Computed values

trigonal Ac₃FeGa₂O₉ (P3̄m1, no. 164) was studied in r2SCAN+U, where its size of the spin moment per iron atom with spin-orbit interaction included equals 3.97 μ_B.
Within r2SCAN, La6CoRh2Pd (R3) (remark: metallic, and in good metals electrons carry most of the heat) is found to have a Pugh's ratio B/G of 3.17, a speed of sound (longitudinal) of 2.95 km/s, a vt of 1.39 km/s, an average sound speed v_avg of 1.56 km/s, a TD of 151 K and a κL,min of 0.34 W/mK.
Within r2SCAN, orthorhombic Mo₂RuAl (Immm, no. 71) is found to have an optical dielectric constant (real part, 633 nm) of 14 and an imaginary permittivity ε″ at 633 nm of 26.
tetragonal LaHfRh (P4/nmm, no. 129) was studied in r2SCAN, where its DOS at the Fermi level (SOC included) equals 0.99 per eV per atom and its atomization energy per atom with SOC equals 5.69 eV per atom.